Computed values

At the ωB97M-V/SMD//B3LYP-D4 level, the aqueous cleavage of the Si-N bond of Si(OH)3-NHSiH3 (a cluster model of silicon nitride) by F⁻ with NH4⁺ (3 further explicit waters, etchant at 1 mol/L, its parts already together, associative path) (remark: this method missed its lab check) shows an electronic energy of the reactant complex relative to the separated reactants of -59.8 kJ/mol, an electronic energy of the first transition state relative to the separated reactants (Si-F forms) of -38.3 kJ/mol, an electronic energy of the first intermediate relative to the separated reactants (adduct) of -51.9 kJ/mol, an electronic energy of the second transition state relative to the separated reactants (H transfer) of -25.6 kJ/mol, an electronic energy of the second intermediate relative to the separated reactants (adduct) of -55.1 kJ/mol and an electronic energy of the third transition state relative to the separated reactants (Si-N breaks and H transfer) of -36.6 kJ/mol.